Computed values

Q: What does r2SCAN give for Fe8Co2Si [C2/m]?
A: The mass per unit volume is 7.80 g/cc, the ΔE vs. competing phases is 53 meV/atom, the cohesive energy of the solid is 4.80 eV atom⁻¹ and the total DOS at the Fermi energy is 0.46 per eV per atom.

Task: estimate the r2SCAN result for CdY2N [Cmcm].
Answer: fraction of the positive contribution to thermal expansion canceled by modes with negative Grüneisen parameters at 300 K (r2SCAN) 0.00 % and fully quasi-harmonic mean linear thermal expansivity at T = 300 K computed with r2SCAN 11.8 10⁻⁶/K